Compound & System & Theory & Remark & Passivation reaction energy (negative if exothermic) exchanging atoms with trigonal Se (Fermi level at mid-gap of amorphous InGaZnO4) [eV] & Reaction energy of defect + H2Se → passivated defect + H2 (negative if exothermic), Fermi level at mid-gap of amorphous InGaZnO4 [eV] \\
\hline
Se-decorated O vacancy near the interface of amorphous SiO2 on amorphous InGaZnO4 & a-InGaZnO4 side of interface 1, d = 1.3 Å & DFT-HSE06 & one site in one model; a lower structure may be missing; the passivant doesn't stay bonded at the defect; includes a wider rearrangement of the stack; an unsure charge correction; not checked against measurements & -0.64 & -0.65 \\